Computed values

r2SCAN run on MnHfF6 [Fm-3m], Nb at the Hf position (NbHf), 1 out of 4 finished: lattice constant a = 8.196 Å, mean distance from the doped site to its 6 nearest neighbours = 1.987 Å, change in volume per atom = -0.471 %
PBEsol run on WMo9Ge4Si2 [P1], neutral Mo vacancy (site 2 of 8), 32-atom cell, from the pure elements finished: formation energy = 1.4 eV
r2SCAN run on FeRh2In [Fm-3m] finished: density of states within about 0.2 eV of the Fermi level = 0.911 states/eV per atom, mean Fermi velocity = 2.081 10⁵ m/s, spin polarisation near the Fermi level = -62.21 %, largest spin moment on one atom = 3.499 μB
PBEsol run on RhNiCu6 [P4/mmm], Ag at the Cu position (AgCu) (next to 8 Cu and 4 Rh), 1 out of 24 finished: substitution energy = 0.7 eV